DFT results

Calculations on the reaction AlH(CH3)2* → Al(CH3)2* + H* on Al-terminated θ-CuAl2(001) precovered with 2.2 dmap per nm² (1.83 nm² cell, dmap: 1-dimethylamino-2-propoxide) with r2SCAN+rVV10//rev-vdW-DF2 (remark: this method puts whole depositions too far uphill; the layer rearranges into a higher form than its reference, and a lower one may exist; the surface itself rearranges) yield a ΔE of reaction with adsorbates at infinite separation of 0.17 eV.
Calculations on an O atom (bonded to 3 Ga at 1.86 to 1.97 Å) in Ga2O3 in the amorphous phase (defect-free, quenched sample 6) with r2SCAN with semicore states (remark: such values missed their lab check; a learned potential made the glass) yield a ¹⁷O quadrupole coupling C_Q (eQV_zz/h) of 4.33 MHz.
Calculations on an O atom (neighbours Ga at 1.85 Å (which has 3 O), Ga at 1.86 Å (4 O), Ga at 1.97 Å (5 O); 2.76 Å from the defect) at interstitial H (charge -1; as H on metal; nearest metals Ga at 1.6 Å, In at 2.3 Å, Ga at 3.0 Å, In at 3.1 Å and Ga at 3.2 Å) in non-crystalline In-Ga oxide of metal composition In:Ga = 1:5 with LAK on r2SCAN geometries (remark: such values missed their lab check; a learned potential made the glass; usually not the lowest form at this charge) yield a ¹⁷O quadrupole coupling C_Q (eQV_zz/h) of 4.38 MHz and an electric field gradient asymmetry parameter of 0.33.
With DFT-LDA, we obtain for an antiparallel bilayer of GeI2 sliding from AbC AcB to AbC BaC stacking (sites lettered from the bottom, anions in capitals) (remark: the same calculation in r2SCAN+rVV10 missed its lab check) a shear domain-wall width w from the Frenkel-Kontorova (FK) model of 2.81 nm.
Calculations on the reaction O-H* + O-HfBr3* → (O)2HfBr2* + HBr (later ligand exchange; following O-H* + HfBr4 → O-HfBr3* + HBr; the grafted Hf is bonded to two O and one OH of the surface) on hydroxylated monoclinic HfO2(-111), with 2.3 terminal OH and 2.3 bridging OH per nm² (1.31 nm² cell) with r2SCAN+rVV10 (remark: this method missed its lab check on barriers; a lower path may exist; other bonds change too; the path ends above the lowest product, and the step's own rise may be far lower; the saddle may be that of another motion) yield an overall reaction barrier, maximum energy rise from any state to a subsequent state, including product desorption of 2.54 eV.
Calculations on Zn-site Cd at the (111) ISF in cubic zinc(II) sulfide (F-43m, No. 216) (charge 0) with HSE06 on r2SCAN geometries (remark: not checked against measurements) yield an E_seg at the site nearest the fault plane, negative for binding of -0.016 eV.
With one-shot HSE06 on r2SCAN+rVV10 orbitals and geometries, we obtain for a free-standing (111) slab of polar orthorhombic (Pca21) Hf0.5Zr0.5O2 with 6 cation layers (polar axis c, Hf and Zr in alternate planes, with 1 × (OH⁻ added on the positive face and H⁺ added on the negative face), doped with 2 Y for Hf and 1 O vacancy per 45 Å² cell, dopants in the outermost cation layer at the polarization's negative face) (remark: the same calculation in r2SCAN+rVV10 missed its lab check; includes a lasting rearrangement of the host; the doped film is only metastable with the dopants in the middle) a ΔE_seg of Y from the middle of the slab (favorable if < 0) of -0.755 eV per Y.
Calculations on the reactant complex of the gas-phase ligand exchange PtH(CH3)(cod) + AlH3 → PtH2(cod) + AlH2(CH3) (singlet; cod: 1,5-cyclooctadiene) with ωB97X-D3(BJ) yield an entropy relative to the separated reactants at 298 K and 1 bar of -168.1 J/(mol K), a r(Pt–Al) for the extra bond linking the two reactants of 2.50 angstrom, a Mayer bond order (MBO) of the additional Pt–Al bond linking the reactants of 0.45, a r(H–Al) for the extra bond linking the two reactants of 1.78 angstrom, a Mayer bond order (MBO) of the additional H–Al bond linking the reactants of 0.48 and a Hirshfeld partial charge summed over the first reactant's atoms of 0.19 e.
Calculations on a Zn atom (bonded to 4 O; 3.98 Å from the defect) at interstitial H (charge +1; as a hydroxyl; nearest metals Zn at 2.6 Å, In at 2.6 Å, In at 2.7 Å, Zn at 2.9 Å and Ga at 3.2 Å) in melt-quenched amorphous InGaZnO4 (quench rate 270 K/ps) with r2SCAN meta-GGA (remark: such values missed their lab check; a learned potential made the glass; includes a lasting rearrangement of the glass) yield a ⁶⁷Zn quadrupole coupling C_Q (eQV_zz/h) of 25.0 MHz and an electric field gradient asymmetry parameter of 0.78.
With r2SCAN meta-GGA, we obtain for (100) cleavage through a layer of substitutional Mn on Cu sites in cubic copper (Fm-3m, No. 225) (3.92 Mn per nm² or 1 per 4 primitive cells of the plane, neutral cell, cut between atomic planes 1.79 Å apart) (remark: this method missed its lab check) a segregation energy per Mn atom from the bulk to the relaxed fracture surface (negative for an embrittler) of -0.14 eV and a relative change in relaxed cleavage energy compared with the pristine crystal of -2.5 %.
With PBEsol on HSE06 geometries, we obtain for a Mg_In-F_i pair in bixbyite indium sesquioxide (Ia-3, No. 206) (charge -1, spin 1/2, on the In site with 6 O at a mean 2.18 Å, about C1 symmetry, nucleus: O with 3 In at 2.12 to 2.18 Å and 1 Mg at 2.19 Å, 2.61 Å from the atom with the most spin) (remark: a lower, rearranged state exists) an isotropic part of the ¹⁷O hyperfine tensor of -14.3 MHz, an anisotropic ¹⁷O hyperfine coupling constant b (A∥ = a + 2b) of -21.2 MHz, an e²qQ/h for ¹⁷O of 1.48 MHz and a net spin within the atom's Voronoi cell of 0.134 electrons.
Calculations on a surface Co atom (bonded to 9 Co, and to 2 F of the adsorbate; 0.1 Å above the adsorbate-free surface's top heavy atom) beside the adsorbed product of the step WF5* → WF4* + F* (earlier: WF6 dissociates at its bond to F) on bare Co(0001) slab (coverage 1.19 per nm²) with r2SCAN ΔSCF on r2SCAN+rVV10 geometries (remark: its lab check passed, but had no case like this; the product may have lower forms; about the mean of a spin-split line) yield an EB(Co 2p3/2) − EB(substrate Co 2p3/2) of 0.01 eV, a ΔBE_initial(Co 2p3/2) vs. substrate peak of -0.15 eV and a final-state (screening) contribution to the Co 2p3/2 binding energy shift from the substrate line of 0.16 eV.